DFT results

We ran DFT (r2SCAN) on KCo<sub>2</sub>Zn<sub>9</sub> [P6/mmm, No. 191] (at 6 GPa) and found that its electronic density of states near the Fermi level (within about 0.4 eV) is 0.607 states/eV per atom. When CuGaW2O8 [P2] (-1% uniaxial strain along [100]) is calculated with DFT-PBE, the lattice parameter a is 4.622 Å, the b is 5.748 Å, the unit cell dimension c is 5.005 Å, the theoretical density is 7.857 g/cm³, the mean nearest-neighbor separation is 1.902 Å and the shortest O–X distance (X in the first shell) is 1.826 Å. We ran PW91 on TiZrO4 [I41/a] and found that its relative energy vs. the R-3m polymorph is -174.5 meV per atom. We ran CHGNet 0.3.0 (machine-learned potential) on ordered Sn<sub>0.25</sub>Si<sub>0.75</sub>O<sub>2</sub> [Pmmm, No. 47] (+1% biaxial strain in the (001) plane) and found that its energy relative to the unstrained structure is 3.979 meV per atom and its average of the two in-plane principal stresses (tension taken as positive) is 6.718 GPa. We ran PBE+D3(BJ) on W2Mo2SSe7 [P3m1] and found that its lattice parameter a is 3.263 Å, its unit cell dimension c is 25.35 Å, its theoretical density is 8.132 g/cm³ and its mean nearest-neighbor separation is 2.511 Å. We ran PET-OMAD-S (machine-learned potential) on Hf<sub>2</sub>ZrTiN<sub>4</sub> [P2/m, No. 10] and found that its bulk modulus B is 237 GPa. We ran DFT-PBEsol on ordered Hg<sub>0.5</sub>Zn<sub>0.5</sub>Te [R3m, No. 160] and found that its arithmetic mean of the Voigt and Reuss shear moduli is 17.72 GPa, its Hill Young's modulus E<sub>H</sub> is 46.99 GPa, its single-crystal elastic constant C11 is 71.10 GPa, its single-crystal elastic constant C12 is 32.18 GPa, its single-crystal elastic constant C13 is 29.69 GPa and its single-crystal elastic constant C33 is 80.84 GPa. We ran MEAM (force field) on hexagonal close-packed titanium (+3.6% shear strain between [0001] and [1-100]) and found that its lowest zone-centre optic mode frequency (negative when imaginary) is 170.0 cm^-1. We ran SCAN on ordered Ta<sub>0.25</sub>Nb<sub>0.75</sub>N [C2/m, No. 12] (at 5 GPa) and found that its electronic density of states near the Fermi level (within about 0.2 eV) is 0.358 states/eV per atom. We ran DFT-PBEsol on rutile tungsten dioxide [P4<sub>2</sub>/mnm, No. 136] and found that its DOS(E<sub>F</sub>) is 0.239 states/eV per atom. We ran SevenNet-l3i5+D3(BJ) (machine-learned potential) on BST50 [Amm2, No. 38] and found that its enthalpy of formation is -3.2 eV per atom. We ran PET-MAD-S 1.6 (machine-learned potential) on CoZnAsBr [R3m, No. 160] and found that its average volume per atom is 21 A^3/atom.